| crystal | space group | theory | longitudinal speed of sound in a polycrystal [km/s] | transverse speed of sound in a polycrystal [km/s] | elastic Debye temperature [K] |
|---|---|---|---|---|---|
| Y2Sc4P2As3Sb | Cm | PBEsol | 5.620 | 3.254 | 387.7 |
| Nb₂VW | Fm3̄m | PET-OMat-S (machine-learned potential) | 4.604 | 1.496 | 198.7 |
| RhCo₂Pt | I4̄m2 | PBEsol | 5.211 | 2.779 | 397.4 |
| Hf3TiNi4Si4 | P-43m | PBEsol | 5.905 | 3.360 | 448.7 |
| ordered Ca₃Si₀.₅Ge₀.₅N₃ | R3 | PBEsol | 7.007 | 4.156 | 549.1 |
| Na4In4AsP3 | P1 | PBEsol | 3.675 | 1.951 | 221.4 |
| Na₂LiRhH₆ | Fm3̄m | r²SCAN | 5.622 | 3.505 | 545.9 |
| ordered Cd₀.₂₅Zn₀.₅Hg₀.₂₅Se | I4̄ | LDA | 3.768 | 1.704 | 196.0 |
| Rb₃TeF | Pm3̄m | PET-MAD-S 1.6+D3(BJ) (machine-learned potential) | 3.109 | 1.796 | 185.8 |
| Ru3Co3Ni2Al4 | P2/m | PBEsol | 6.657 | 3.656 | 531.4 |
| NiAu2 | C2/m | PBEsol | 3.759 | 1.550 | 212.7 |
| antiperovskite Ba3SnO | Pm-3m | AM05 | 3.728 | 2.230 | 231.2 |